DFT results

| compound | space group | functional | result |
|---|---|---|---|
| Heusler InAu2Lu | - | GGA-PBEsol | ω_ln 6.3 meV; intrinsic London penetration depth 38 nm; coherence length ξ of the defect-free superconductor 672 nm; spread of SC gap Δ(k) over the FS 40 %; product λ⟨ω²⟩ of EPC constant and mean square phonon frequency 44 meV² |
| BeY2Ge2 | No. 127 | GGA-PBEsol | ω_ln 18.6 meV; intrinsic London penetration depth 83 nm; coherence length ξ of the defect-free superconductor 3196 nm; product λ⟨ω²⟩ of EPC constant and mean square phonon frequency 181 meV² |
| Cd3SrGe | No. 107 | GGA-PBEsol | ω_ln 10.2 meV; product λ⟨ω²⟩ of EPC constant and mean square phonon frequency 40 meV² |
| AuCu3-type Bi3La | - | GGA-PBEsol | ω_ln 6.0 meV; intrinsic London penetration depth 41 nm; coherence length ξ of the defect-free superconductor 257 nm; spread of SC gap Δ(k) over the FS 33 %; product λ⟨ω²⟩ of EPC constant and mean square phonon frequency 43 meV² |
| Ti2NbIn | Fm-3m | GGA-PBEsol | ω_ln 17.9 meV; intrinsic London penetration depth 55 nm; coherence length ξ of the defect-free superconductor 1109 nm; product λ⟨ω²⟩ of EPC constant and mean square phonon frequency 179 meV² |
| Sr2Pd2Cd | Immm | GGA-PBEsol | ω_ln 10.1 meV; product λ⟨ω²⟩ of EPC constant and mean square phonon frequency 27 meV² |
| CuCaSi | No. 187 | GGA-PBEsol | ω_ln 9.8 meV; intrinsic London penetration depth 47 nm; coherence length ξ of the defect-free superconductor 251 nm; spread of SC gap Δ(k) over the FS 122 %; product λ⟨ω²⟩ of EPC constant and mean square phonon frequency 191 meV² |
| LiZrRuSn | F-43m | GGA-PBEsol | ω_ln 17.4 meV; intrinsic London penetration depth 67 nm; coherence length ξ of the defect-free superconductor 29 nm; spread of SC gap Δ(k) over the FS 24 %; product λ⟨ω²⟩ of EPC constant and mean square phonon frequency 328 meV² |
| Zn2Y | No. 74 | GGA-PBEsol | ω_ln 13.0 meV; intrinsic London penetration depth 58 nm; coherence length ξ of the defect-free superconductor 956 nm; product λ⟨ω²⟩ of EPC constant and mean square phonon frequency 94 meV² |
| CaHf2TaHg2 | P4/mmm | GGA-PBEsol | ω_ln 8.7 meV; intrinsic London penetration depth 61 nm; coherence length ξ of the defect-free superconductor 160 nm; spread of SC gap Δ(k) over the FS 54 %; product λ⟨ω²⟩ of EPC constant and mean square phonon frequency 80 meV² |
| AlBe2Nb2 | No. 43 | GGA-PBEsol | ω_ln 23.7 meV; intrinsic London penetration depth 74 nm; coherence length ξ of the defect-free superconductor 504 nm; product λ⟨ω²⟩ of EPC constant and mean square phonon frequency 428 meV² |
| antiperovskite La3AlN | Pm-3m | GGA-PBEsol | ω_ln 12.9 meV; intrinsic London penetration depth 62 nm; coherence length ξ of the defect-free superconductor 2326 nm; product λ⟨ω²⟩ of EPC constant and mean square phonon frequency 141 meV² |
| Rh8MgY2Li | No. 115 | r²SCAN | ω_ln 13.0 meV; λ_L (clean limit, r2SCAN) 61 nm; ξ_clean (r²SCAN) 32 nm; relative spread of the superconducting gap Δ_k across the Fermi surface in r2SCAN 25 %; r2SCAN-calculated λ × mean-squared phonon energy 209 meV² |
| LaCoIn5 | P4/mmm | GGA-PBEsol | ω_ln 12.1 meV; product λ⟨ω²⟩ of EPC constant and mean square phonon frequency 43 meV² |
| CdCuSb | No. 216 | GGA-PBEsol | ω_ln 10.1 meV; product λ⟨ω²⟩ of EPC constant and mean square phonon frequency 50 meV² |
| ZrLuGe | No. 129 | GGA-PBEsol | ω_ln 14.2 meV; intrinsic London penetration depth 71 nm; coherence length ξ of the defect-free superconductor 712 nm; product λ⟨ω²⟩ of EPC constant and mean square phonon frequency 125 meV²; μ₀H_c(0 K) 5 mT |
| Heusler InCu2Sc | - | GGA-PBEsol | ω_ln 13.5 meV; product λ⟨ω²⟩ of EPC constant and mean square phonon frequency 83 meV² |
| Y2Ru2In | P4/mbm | GGA-PBEsol | ω_ln 10.4 meV; intrinsic London penetration depth 90 nm; coherence length ξ of the defect-free superconductor 80 nm; spread of SC gap Δ(k) over the FS 62 %; product λ⟨ω²⟩ of EPC constant and mean square phonon frequency 115 meV² |
| LiGe | No. 123 | GGA-PBEsol | ω_ln 15.9 meV; intrinsic London penetration depth 27 nm; coherence length ξ of the defect-free superconductor 294 nm; spread of SC gap Δ(k) over the FS 52 %; product λ⟨ω²⟩ of EPC constant and mean square phonon frequency 255 meV² |
| Ir3Mg2Ge | No. 194 | GGA-PBEsol | ω_ln 7.6 meV; intrinsic London penetration depth 84 nm; coherence length ξ of the defect-free superconductor 15 nm; spread of SC gap Δ(k) over the FS 64 %; product λ⟨ω²⟩ of EPC constant and mean square phonon frequency 170 meV² |
| CaTl3 | Pm-3m | GGA-PBEsol | ω_ln 6.2 meV; intrinsic London penetration depth 35 nm; coherence length ξ of the defect-free superconductor 439 nm; spread of SC gap Δ(k) over the FS 15 %; product λ⟨ω²⟩ of EPC constant and mean square phonon frequency 46 meV² |
| Rh6LiSiP3 | No. 187 | GGA-PBEsol | ω_ln 18.6 meV; intrinsic London penetration depth 83 nm; coherence length ξ of the defect-free superconductor 551 nm; product λ⟨ω²⟩ of EPC constant and mean square phonon frequency 248 meV² |
| ThSi2 | I41/amd | GGA-PBEsol | ω_ln 18.6 meV; intrinsic London penetration depth 44 nm; coherence length ξ of the defect-free superconductor 167 nm; spread of SC gap Δ(k) over the FS 34 %; product λ⟨ω²⟩ of EPC constant and mean square phonon frequency 417 meV² |
| BiTl2HgAu2 | No. 160 | GGA-PBEsol | ω_ln 4.8 meV; intrinsic London penetration depth 49 nm; coherence length ξ of the defect-free superconductor 506 nm; spread of SC gap Δ(k) over the FS 12 %; product λ⟨ω²⟩ of EPC constant and mean square phonon frequency 29 meV² |